{"formula": "SrCuCrSe3", "sg": "P21/m", "xc": "r2SCAN meta-GGA", "field gradient Vzz (Sr) [×10²¹ V/m²]": 2.27, "field gradient's asymmetry (Sr)": 0.71, "quadrupole coupling size (Sr) [MHz]": 16.8, "highest NQR line (Sr) [MHz]": 2.67, "field gradient Vzz (Cu) [×10²¹ V/m²]": -1.01, "field gradient's asymmetry (Cu)": 0.84}
{"formula": "cubic Ba2PuTiO6", "sg": "Fm-3m", "xc": "r2SCAN+U", "field gradient Vzz (Ba) [×10²¹ V/m²]": 0.42, "field gradient's asymmetry (Ba)": 0.00, "quadrupole coupling size (Ba) [MHz]": 2.41, "highest NQR line (Ba) [MHz]": 1.20, "field gradient Vzz (Ti) [×10²¹ V/m²]": 0.33, "field gradient's asymmetry (Ti)": 0.00}
{"formula": "cubic Ba2Ca6Rh", "sg": "Fm-3m", "xc": "r2SCAN meta-GGA", "field gradient Vzz (Ba) [×10²¹ V/m²]": 0.00, "field gradient Vzz (Ca) [×10²¹ V/m²]": -2.00, "field gradient's asymmetry (Ca)": 0.00, "quadrupole coupling size (Ca) [MHz]": 1.97, "highest NQR line (Ca) [MHz]": 0.423, "field gradient Vzz (Rh) [×10²¹ V/m²]": 0.00}
{"formula": "WMo2Fe", "sg": "Cmm2", "xc": "r2SCAN meta-GGA", "field gradient Vzz (W) [×10²¹ V/m²]": 6.53, "field gradient's asymmetry (W)": 0.06, "field gradient Vzz (Fe) [×10²¹ V/m²]": -2.12, "field gradient's asymmetry (Fe)": 0.39}